First-principles data

crystal; space group; system; method; remark; result
tetragonal MgTi2O4 (magnesium titanium oxide); I41/a; -; r2SCAN+U; -; formation energy per atom -3.1 eV per atom
orthorhombic MoMn2C (molybdenum manganese carbide); Pnma; (021) surface plane; r²SCAN; -; surface energy per unit area 2.1 J/m^2
monoclinic Hg3Cd4Te6I2; Cm; -; r2SCAN+rVV10; -; volume 36 A^3/atom
orthorhombic Pd3InAs3 (palladium indium arsenide); Pmn21; -; r2SCAN+rVV10; -; net magnetization 0.0 Bohr magnetons per atom
monoclinic La4O5 (lanthanum oxide); P2/m; -; r²SCAN; -; "density 6.12 g/cm^3; ΔE vs. competing phases 47 meV atom⁻¹; atomization energy per atom 6.69 eV per atom"
tetragonal Mn-Ni-Cu compound Mn3NiCu2; P42/mmc; -; r²SCAN; not an altermagnet; "current spin polarization P (maximized over direction) 0.00 %; largest altermagnetic splitting between spin-up and spin-down bands 0.00 eV; mean altermagnetic band splitting 0.000 eV"
NaCoTaO4; P21/c; -; r2SCAN+U; -; formation energy per atom -2.4 eV per atom
Ge3N4; R-3m; -; r²SCAN; -; volume 11 A^3/atom
KMnC4Sb; Immm; -; r²SCAN; -; net magnetization 0.0 Bohr magnetons per atom
TaMnFe3Ge; P63mc; -; r²SCAN; -; "anisotropy field μ0H_A (self-consistent r2SCAN) -2.3 T; κ (magnetic hardness, r2SCAN, self-consistent) 0.00; upper bound on (BH)_max from self-consistent r2SCAN 0 kJ/m³; r2SCAN saturation magnetization μ_0M_s 1.32 T"
rhombohedral NaHfS2 (sodium hafnium sulfide); R-3m; -; r2SCANh; -; formation energy per atom -1.7 eV per atom
orthorhombic Ti4MnN2 (titanium manganese nitride); Cmcm; (011) surface plane; r²SCAN; -; surface energy per unit area 2.2 J/m^2
monoclinic Pb2ZrMoO6 (lead zirconium molybdenum oxide); C2; -; r2SCAN+U; -; calculated VBM–CBM gap 1.4 eV
tetragonal V-Rh-Ga compound VRhGa2; P4/mmm; -; r²SCAN; -; net magnetization 0.0 Bohr magnetons per atom
triclinic MoNSeO7; P-1; -; r2SCAN+rVV10; -; "density 3.64 g/cm^3; ΔE vs. competing phases 26 meV atom⁻¹; atomization energy per atom 4.45 eV per atom"
monoclinic NaCrP2S6 (100) surface; P21/c; -; r²SCAN; -; surface energy per unit area 0.1 J/m^2
triclinic RuIrO3 (ruthenium iridium oxide); P1; -; r²SCAN; -; volume 11 A^3/atom
NiAl2O3(O2); C2/c; -; r2SCAN+U; -; net magnetization 0.0 Bohr magnetons per atom
orthorhombic Y2VTe5 (yttrium vanadium telluride); Cmcm; -; r2SCAN+rVV10; -; "density 6.10 g/cm^3; ΔE vs. competing phases 75 meV atom⁻¹; atomization energy per atom 4.45 eV per atom; total DOS at the Fermi energy 0.24 per eV per atom"
orthorhombic ordered IrSn0.5Si0.5; Pmmn; -; r²SCAN; -; "density 13.15 g/cm^3; ΔE vs. competing phases 2 meV atom⁻¹; atomization energy per atom 6.08 eV per atom; total DOS at the Fermi energy 0.25 per eV per atom"
Zr2GeN4; P21/m; -; r²SCAN; -; "density 5.79 g/cm^3; ΔE vs. competing phases 8 meV atom⁻¹; atomization energy per atom 6.17 eV per atom"
rhombohedral BC6N; R3m; -; HSE; -; calculated Eg^dir 6.67 eV
triclinic CaAg4O3 (calcium silver oxide); P-1; -; r²SCAN; -; volume 17 A^3/atom
orthorhombic MnTiO4 (manganese titanium oxide); Cmmm; -; r2SCAN+U; -; volume 10 A^3/atom